* Ge–Ge scission by HF in aqueous media (germanium modeled as the GeH2(GeH3)–GeH3 cluster), 3 further explicit waters, etchant at 1 mol/L, direct path with no adduct: LC-ωPBE-D3(BJ)/SMD//B3LYP-D4 (remark: this method missed its lab check) Gibbs free energy of the reactant complex relative to the separated reactants at 25 °C 22.8 kJ/mol, transition-state free energy relative to infinitely separated reactants at 25 °C (Ge–F bond forms as Ge–Ge bond breaks, with 4 H transfers) 170.1 kJ/mol, Gibbs energy ΔG of the post-reactive complex relative to the reactants at infinite separation (25 °C) 37.9 kJ/mol
* bare (100) face of TiN, reaction WF6 → WF5* + F* at a full inhibitor layer of bis(dimethylamino)dimethylsilane (bound by SiMe2(NMe2)2 → SiC4H12N* + C2H6N*; 1.1 per nm²), less one molecule per cell,, 1.78 nm² cell, gas at 10 Pa: transition-state theory on rev-vdW-DF2//r2SCAN+rVV10 (remark: not checked against measurements; its electronic state is in doubt; with estimated vibrations) log10 of the net rate per site in s⁻¹ at 250 °C, ignoring competing reactions 4.1, log10 of the net rate per site in s⁻¹ at 400 °C, ignoring competing reactions 4.1, log10 of the net rate per site in s⁻¹ at 550 °C, ignoring competing reactions 4.0